Computed values

LAK on r2SCAN geometries run on amorphous Ga2O3, O atom (bonded to 3 Ga; 2.71 Å from the defect) at interstitial H (charge -1; as H on metal; nearest metals Ga at 1.5 Å, Ga at 2.2 Å, Ga at 2.7 Å, Ga at 2.8 Å and Ga at 2.9 Å) (remark: such values missed their lab check; a learned potential made the glass; usually not the lowest form at this charge) finished: quadrupole coupling C_Q of ¹⁷O = 4.68 MHz
r2SCAN run on amorphous indium zinc oxide with an atomic In:Zn ratio of 2:1, O atom (bonded to 3 In and 1 Zn; 3.17 Å from the defect) at an O vacancy with one H 3.3 Å away (charge -1; as H on metal; the missing O was bonded to 3 In and 1 Zn; the metals nearest to the vacant site are In at 1.8 Å, In at 1.9 Å, In at 2.0 Å, In at 3.4 Å and In at 3.5 Å) (remark: such values missed their lab check; a learned potential made the glass; metals trap two of the electrons, and in HSE06 such forms are almost never as stable as charge +1; the sign means little, as η is near 1) finished: quadrupole coupling C_Q of ¹⁷O = 3.95 MHz, field-gradient asymmetry η = 0.95
r2SCAN run on amorphous In-Ga-Zn oxide (In:Ga:Zn = 2:1:3), O atom (bonded to 2 In and 1 Zn; to 3 In and 1 Zn without the defect; 2.86 Å from the defect) at an O vacancy (charge +2; the missing O was bonded to 2 In and 1 Zn; nearest metals Zn at 2.4 Å, Zn at 2.6 Å, In at 2.7 Å, In at 3.0 Å and In at 3.1 Å) (remark: such values missed their lab check; a learned potential made the glass) finished: quadrupole coupling C_Q of ¹⁷O = 2.90 MHz, field-gradient asymmetry η = 0.79
r2SCAN run on amorphous phase of In-Ga-Zn-O with 1:3:6 cation stoichiometry, O atom (bonded to 1 Ga and 2 Zn at 1.82 to 1.93 Å), non-defective cell, melt-quench realization 7 (remark: such values missed their lab check; a learned potential made the glass) finished: quadrupole coupling C_Q of ¹⁷O = 5.07 MHz, field-gradient asymmetry η = 0.51
HSE06 on r2SCAN geometries run on amorphous gallium zinc oxide with an atomic Ga:Zn ratio of 1:2, O atom (bonded to 2 Ga and 1 Zn; 2.75 Å from the defect) at an O vacancy holding one H (charge +1; as H on metal; the missing O was bonded to 1 Ga and 2 Zn; nearest metals Ga at 1.7 Å, Zn at 2.0 Å, Zn at 2.1 Å, Ga at 3.0 Å and Zn at 3.4 Å) (remark: such values missed their lab check; a learned potential made the glass) finished: quadrupole coupling C_Q of ¹⁷O = 4.97 MHz
HSE06 on r2SCAN geometries run on amorphous Ga-Zn oxide (Ga:Zn = 5:1), O atom (bonded to 3 Ga and 1 Zn; 3.96 Å from the defect) at interstitial H (charge -1; as a hydroxyl; nearest metals Zn at 2.3 Å, Ga at 2.3 Å, Ga at 2.4 Å, Ga at 2.7 Å and Ga at 3.0 Å) (remark: such values missed their lab check; a learned potential made the glass; metals trap two of the electrons; includes a lasting rearrangement of the glass) finished: quadrupole coupling C_Q of ¹⁷O = 2.94 MHz
r2SCAN run on amorphous In-Ga-Zn oxide (In:Ga:Zn = 3:2:1), O atom (bonded to 2 In and 1 Ga at 1.85 to 2.10 Å), defect-free, quenched sample 5 (remark: such values missed their lab check; a learned potential made the glass) finished: quadrupole coupling C_Q of ¹⁷O = 5.58 MHz, field-gradient asymmetry η = 0.30
HSE06 on r2SCAN geometries run on amorphous indium zinc oxide with an atomic In:Zn ratio of 5:1, O atom (bonded to 3 In; 3.83 Å from the defect) at an O vacancy holding two H (charge 0; as two H on metals; the missing O was bonded to 2 In and 1 Zn; nearest metals Zn at 1.9 Å, In at 2.2 Å, In at 2.4 Å, Zn at 3.2 Å and In at 3.4 Å) (remark: such values missed their lab check; a learned potential made the glass; the structure isn't a minimum in HSE06) finished: quadrupole coupling C_Q of ¹⁷O = 5.25 MHz
HSE06 on r2SCAN geometries run on amorphous indium gallium oxide with an atomic In:Ga ratio of 1:2, O atom (bonded to 2 In and 1 Ga at 1.86 to 2.12 Å), non-defective cell, melt-quench realization 6 (remark: such values missed their lab check; a learned potential made the glass) finished: quadrupole coupling C_Q of ¹⁷O = 5.70 MHz
HSE06 on r2SCAN geometries run on amorphous-phase In2O3, O atom (bonded to 3 In; 2.79 Å from the defect) at interstitial H (charge +1; as a hydroxyl; nearest metals In at 2.5 Å, In at 2.6 Å, In at 2.7 Å, In at 2.8 Å and In at 3.0 Å) (remark: such values missed their lab check; a learned potential made the glass) finished: quadrupole coupling C_Q of ¹⁷O = 4.86 MHz
HSE06 on r2SCAN geometries run on a-InGaZnO4 (cooling rate 3 K/ps), O atom (bonded to 2 In and 2 Zn; 3.62 Å from the defect) at an O vacancy with one H 4.4 Å away (charge +1; as H on metal; the missing O was bonded to 2 Ga and 1 Zn; the metals nearest to the vacant site are Ga at 1.8 Å, Ga at 2.0 Å, Zn at 2.7 Å, Zn at 2.9 Å and Zn at 3.2 Å) (remark: such values missed their lab check; a learned potential made the glass) finished: quadrupole coupling C_Q of ¹⁷O = -1.56 MHz
HSE06 on r2SCAN geometries run on amorphous In-Ga-Zn oxide (In:Ga:Zn = 4:2:3), O atom (bonded to 3 In and 1 Zn; 3.56 Å from the defect) at an O vacancy with one H 2.7 Å away (charge -1; as H on metal; the missing O was bonded to 1 In, 1 Ga and 1 Zn; the metals nearest to the vacant site are Zn at 1.8 Å, In at 1.8 Å, In at 2.8 Å, In at 2.9 Å and Ga at 3.1 Å) (remark: such values missed their lab check; a learned potential made the glass; metals trap two of the electrons, and in HSE06 such forms are almost never as stable as charge +1) finished: quadrupole coupling C_Q of ¹⁷O = -3.16 MHz
r2SCAN run on amorphous indium gallium oxide with an atomic In:Ga ratio of 1:1, O atom (bonded to 1 In and 2 Ga; 2.65 Å from the defect) at an O vacancy holding one H (charge +1; as H on metal; the missing O was bonded to 3 In and 1 Ga; nearest metals Ga at 1.9 Å, In at 2.3 Å, In at 2.6 Å, In at 2.7 Å and Ga at 3.6 Å) (remark: such values missed their lab check; a learned potential made the glass) finished: quadrupole coupling C_Q of ¹⁷O = 4.94 MHz, field-gradient asymmetry η = 0.10
r2SCAN run on amorphous In-Ga oxide (In:Ga = 2:1), O atom (bonded to 4 In; 3.80 Å from the defect) at an O vacancy (charge +2; the missing O was bonded to 2 In and 2 Ga; nearest metals Ga at 2.3 Å, Ga at 2.3 Å, In at 2.4 Å, In at 2.4 Å and In at 3.6 Å) (remark: such values missed their lab check; a learned potential made the glass; the sign means little, as η is near 1) finished: quadrupole coupling C_Q of ¹⁷O = 1.89 MHz, field-gradient asymmetry η = 0.95
LAK on r2SCAN geometries run on amorphous gallium zinc oxide with an atomic Ga:Zn ratio of 1:5, O atom (bonded to 4 Zn; 3.88 Å from the defect) at an O vacancy (charge +2; the missing O was bonded to 4 Zn; nearest metals Zn at 2.3 Å, Zn at 2.4 Å, Zn at 2.6 Å, Zn at 3.3 Å and Zn at 3.4 Å) (remark: such values missed their lab check; a learned potential made the glass) finished: quadrupole coupling C_Q of ¹⁷O = -2.88 MHz
HSE06 on r2SCAN geometries run on amorphous phase of In-Ga-Zn-O with 1:4:1 cation stoichiometry, O atom (bonded to 2 Ga and 1 Zn at 1.82 to 2.08 Å), non-defective cell, melt-quench realization 8 (remark: such values missed their lab check; a learned potential made the glass; the sign means little, as η is near 1) finished: quadrupole coupling C_Q of ¹⁷O = 3.95 MHz
r2SCAN run on amorphous In-Ga-Zn oxide (In:Ga:Zn = 1:3:2), O atom (bonded to 1 In, 2 Ga and 1 Zn; 3.80 Å from the defect) at interstitial H (charge +1; as a hydroxyl; nearest metals Ga at 2.4 Å, Ga at 2.5 Å, Ga at 2.5 Å, Zn at 2.6 Å and In at 3.1 Å) (remark: such values missed their lab check; a learned potential made the glass) finished: quadrupole coupling C_Q of ¹⁷O = -2.47 MHz, field-gradient asymmetry η = 0.60
r2SCAN run on amorphous In-Ga-Zn oxide (In:Ga:Zn = 1:2:1), O atom (bonded to 1 In and 2 Ga; 3.17 Å from the defect) at an O vacancy holding two H (charge +2; as one H on metal and a hydroxyl; the missing O was bonded to 1 In, 1 Ga and 1 Zn; nearest metals Zn at 1.9 Å, Ga at 2.1 Å, In at 2.9 Å, Ga at 3.3 Å and Ga at 3.3 Å) (remark: such values missed their lab check; a learned potential made the glass) finished: quadrupole coupling C_Q of ¹⁷O = 6.77 MHz, field-gradient asymmetry η = 0.18
r2SCAN run on amorphous phase of In-Ga-Zn-O with 1:1:4 cation stoichiometry, O atom (bonded to 4 Zn at 1.90 to 2.09 Å), non-defective cell, melt-quench realization 5 (remark: such values missed their lab check; a learned potential made the glass) finished: quadrupole coupling C_Q of ¹⁷O = -2.28 MHz, field-gradient asymmetry η = 0.56
r2SCAN run on amorphous indium gallium oxide with an atomic In:Ga ratio of 1:5, O atom (bonded to 3 Ga; 3.08 Å from the defect) at an O vacancy holding one H (charge -1; as H on metal; the missing O was bonded to 4 Ga; nearest metals Ga at 1.4 Å, Ga at 1.8 Å, Ga at 2.3 Å, Ga at 2.5 Å and Ga at 3.3 Å) (remark: such values missed their lab check; a learned potential made the glass; it may ionize in a larger cell; metals trap two of the electrons, and in HSE06 such forms are almost never as stable as charge +1) finished: quadrupole coupling C_Q of ¹⁷O = 5.21 MHz, field-gradient asymmetry η = 0.24
HSE06 on r2SCAN geometries run on amorphous indium zinc oxide with an atomic In:Zn ratio of 1:3, O atom (bonded to 1 In and 3 Zn; 2.94 Å from the defect) at interstitial H (charge -1; as H on metal; nearest metals In at 1.8 Å, Zn at 2.5 Å, Zn at 2.6 Å, Zn at 2.7 Å and Zn at 3.2 Å) (remark: such values missed their lab check; a learned potential made the glass; usually not the lowest form at this charge) finished: quadrupole coupling C_Q of ¹⁷O = -2.23 MHz
r2SCAN run on amorphous gallium zinc oxide with an atomic Ga:Zn ratio of 2:1, O atom (bonded to 3 Ga at 1.91 to 1.93 Å), non-defective cell, melt-quench realization 8 (remark: such values missed their lab check; a learned potential made the glass) finished: quadrupole coupling C_Q of ¹⁷O = 6.27 MHz, field-gradient asymmetry η = 0.34
LAK on r2SCAN geometries run on amorphous In-Zn oxide (In:Zn = 1:2), O atom (bonded to 2 In and 2 Zn; 3.13 Å from the defect) at an O vacancy with one H 2.9 Å away (charge -1; as H on metal; the missing O was bonded to 4 Zn; the metals nearest to the vacant site are Zn at 1.5 Å, Zn at 1.6 Å, Zn at 1.8 Å, Zn at 2.3 Å and Zn at 3.2 Å) (remark: such values missed their lab check; a learned potential made the glass; it may ionize in a larger cell; metals trap two of the electrons, and in HSE06 such forms are almost never as stable as charge +1) finished: quadrupole coupling C_Q of ¹⁷O = -1.39 MHz
r2SCAN run on amorphous phase of In-Ga-Zn-O with 2:3:1 cation stoichiometry, O atom (bonded to 2 In and 1 Ga; 2.17 Å from the defect) at an O vacancy holding two H (charge +2; as one H on metal and a hydroxyl; the missing O was bonded to 2 In and 1 Ga; nearest metals Ga at 1.8 Å, In at 2.1 Å, In at 2.5 Å, Ga at 2.9 Å and Zn at 3.1 Å) (remark: such values missed their lab check; a learned potential made the glass) finished: quadrupole coupling C_Q of ¹⁷O = 4.81 MHz, field-gradient asymmetry η = 0.08
LAK on r2SCAN geometries run on amorphous gallium zinc oxide with an atomic Ga:Zn ratio of 1:1, O atom (neighbours Ga at 1.83 Å (which has 4 O), Ga at 1.85 Å (4 O), Zn at 2.01 Å (3 O); 3.2 Å from the defect) at an O vacancy holding one H (charge +1; as H on metal; the missing O was bonded to 2 Ga and 1 Zn; nearest metals Ga at 1.6 Å, Ga at 2.0 Å, Zn at 2.5 Å, Zn at 3.1 Å and Zn at 3.3 Å) (remark: such values missed their lab check; a learned potential made the glass) finished: quadrupole coupling C_Q of ¹⁷O = 5.50 MHz, field-gradient asymmetry η = 0.52
r2SCAN run on amorphous indium zinc oxide with an atomic In:Zn ratio of 1:5, O atom (bonded to 1 In and 3 Zn at 1.94 to 2.11 Å), non-defective cell, melt-quench realization 3 (remark: such values missed their lab check; a learned potential made the glass; the sign means little, as η is near 1) finished: quadrupole coupling C_Q of ¹⁷O = -2.19 MHz, field-gradient asymmetry η = 0.96
r2SCAN run on amorphous phase of In-Ga-Zn-O with 2:1:2 cation stoichiometry, O atom (bonded to 1 In and 3 Zn; 3.85 Å from the defect) at two interstitial H from a split H2 (charge 0; as one H on metal and a hydroxyl; the metals nearest to either H are In at 1.9 Å, Zn at 2.4 Å, Zn at 2.4 Å, Zn at 2.5 Å and Zn at 2.5 Å) (remark: such values missed their lab check; a learned potential made the glass) finished: quadrupole coupling C_Q of ¹⁷O = -3.58 MHz, field-gradient asymmetry η = 0.42
r2SCAN run on amorphous In-Ga-Zn oxide (In:Ga:Zn = 4:1:1), O atom (bonded to 2 In and 1 Zn; 2.95 Å from the defect) at an O vacancy with one H 4.0 Å away (charge -1; as H on metal; the missing O was bonded to 4 In; the metals nearest to the vacant site are In at 1.7 Å, In at 1.9 Å, In at 2.0 Å, Zn at 3.7 Å and Ga at 3.8 Å) (remark: such values missed their lab check; a learned potential made the glass; metals trap two of the electrons, and in HSE06 such forms are almost never as stable as charge +1) finished: quadrupole coupling C_Q of ¹⁷O = 3.88 MHz, field-gradient asymmetry η = 0.27
HSE06 on r2SCAN geometries run on amorphous In-Ga-Zn oxide (In:Ga:Zn = 3:1:2), O atom (bonded to 2 In, 1 Ga and 1 Zn; 3.43 Å from the defect) at an O vacancy (charge +2; the missing O was bonded to 4 In; nearest metals In at 2.3 Å, In at 2.4 Å, In at 2.5 Å, In at 2.6 Å and Ga at 3.5 Å) (remark: such values missed their lab check; a learned potential made the glass) finished: quadrupole coupling C_Q of ¹⁷O = 2.61 MHz